Computed values

## bare TiN(100) slab, reaction [C4H10O3P]* + Ru(PhEt)(Et-chd) → [C4H10O3P]Ru(PhEt)* + Et-chd (Ru(PhEt)(Et-chd) = (1-ethyl-1,4-cyclohexadiene)(ethylbenzene)ruthenium) at a full inhibitor layer of butylphosphonic acid (bound by BuPO3H2 → PC4H10O3* + ½ H2; 5.6 per nm²), less one molecule per cell,, cell footprint 1.78 nm²
rev-vdW-DF2//r2SCAN+rVV10 results
remark: not checked against measurements; from a constrained structure, not a true saddle; its electronic state is in doubt
Ea from the adsorbed state: 6.08 eV

## H-terminated Si(001)-(2×1) apart from the reaction site, with one As atom in the nearest equivalent top-layer site not bonded to the reaction site, reaction Cl* + H* → HCl(g) (recombinative desorption) at the two atoms of one dimer (Si-Cl and Si-H), As site unoccupied by H, 2.36 nm² periodic cell
HSE06-D3(BJ)//r2SCAN+rVV10 results
remark: r2SCAN+rVV10 missed its lab check on barriers; the saddle may be that of another motion
barrier height: 2.71 eV
reverse barrier from the adsorbed products: 0.05 eV
overall barrier height, largest energy difference between any state and a later, higher one, counting desorption: 3.00 eV